The (311) surface of SrB6 [Pm-3m] (3.8 Å film) was studied in PBEsol, where its surface energy γ equals 2.26 J m-2.
A Mg-for-Sc substitution (MgSc) in C15 ScAl2 [Fd-3m] (1 in 8) was studied in PBE (remark: doubtful: it includes the strain energy of another functional's geometry), where its substitutional energy equals 1.31 eV.
Within r2SCAN, the (100) surface plane of manganese selenite (MnSeO3) [Pnma] (6.0 Å film) (remark: not the ground state) is found to have a magnetic moment of 1.00 μ_B/atom.
GdYN2 [P4/mmm] was studied in SevenNet-0 (machine-learned potential), where its volume equals 15.2 Å³/atom.
Within PBEsol+D3(BJ), Cs3Bi2AsF18 [P-3] (remark: doubtful: it includes the strain energy of another functional's geometry) is found to have an enthalpy of formation of -2.40 eV atom⁻¹.
Within revPBE, BaFe2PAs [I4mm] (remark: doubtful: it includes the strain energy of another functional's geometry) is found to have an enthalpy of formation of -0.59 eV atom⁻¹.
Within r2SCAN, ordered Mg0.5Cd0.25Zn0.25O [P3m1] is found to have a C13 of 94.29 GPa, a C33 of 195.9 GPa, a C44 of 31.97 GPa, a VRH Poisson's ratio of 0.363, a vL (polycrystal) of 6.055 km/s and a transverse sound velocity vt of the polycrystalline aggregate of 2.804 km/s.
YSc2Al2N5 [C2/m] was studied in PBE, where its length of lattice vector a equals 10.38 Å, its b-axis lattice constant equals 3.113 Å, its unit-cell parameter c equals 7.732 Å, its calculated density equals 4.549 g cm⁻³, its mean nearest-neighbor separation equals 2.143 Å and its angle β between the conventional lattice vectors a and c equals 117.7 °.
The (010) surface of marcasite FeTe2 [Pnnm] (12.5 Å film) was studied in MACE-MPA-0 (machine-learned potential), where its surface energy γ equals 0.54 J m-2.
Within r2SCAN, Se substituting for Sb (next to 1 Si) in Sr3Si2Sb4 [C2/c] (1 in 16) is found to have a substitutional energy of -1.04 eV.
Within PBE+D3(BJ), manganese(II) chloride (MnCl2) [Ccce] is found to have a length of lattice vector a of 5.329 Å, a b-axis lattice constant of 5.338 Å and a unit-cell parameter c of 10.52 Å.
ordered Hf0.5Zr0.5N [P-6m2] was studied in PET-MAD-S 1.6 (machine-learned potential), where its enthalpy of formation equals -1.94 eV atom⁻¹.